[r2SCAN+rVV10//rev-vdW-DF2] decomposition of surface-bound N₂ to 2 surface-bound nitrogen atoms on Mo(110) already carrying 10.7 F per nm², 1.12 nm² surface supercell (remark: not checked against measurements; the layer rearranges into a higher form than its reference, and a lower one may exist; the layer has a lower arrangement that the search missed): reaction energy with each species adsorbed separately = -1.95 eV
[r2SCAN+rVV10//rev-vdW-DF2] SiCl(CH₃)₂* dissociation to Si(CH₃)₂* + Cl* at the (0001) surface of ruthenium (remark: not checked against measurements): reaction energy with each species adsorbed separately = -0.83 eV
[RPBE//r2SCAN+rVV10] hydroxylated α-cristobalite SiO₂(101) with 4.9 single silanols per nm², reaction O-Co(C5H5)* + H2O → O-Co(OH)* + CpH (co-reactant's ligand exchange; following O-H* + CoCp2 → O-Co(C5H5)* + CpH; the grafted Co is bonded to one O and one OH of the surface), surface cell area 1.63 nm² (remark: not checked against measurements; the reference surface isn't in its lowest form; the reference surface relaxed to a lower form): energy of reaction between isolated reactants and isolated products = 0.56 eV, reaction energy from separated reactants to separated products, best site found = 0.45 eV, reaction energy ΔE, separated reactants → adsorbed products (before desorption) = 0.25 eV, ΔE_des of the gaseous product = 0.32 eV
[rev-vdW-DF2] surface reaction CH₂C(O)CHCO_ads → CH₂C(CH)O_ads + CO_ads over Rh(111) (remark: not checked against measurements): reaction energy with each species adsorbed separately = -0.26 eV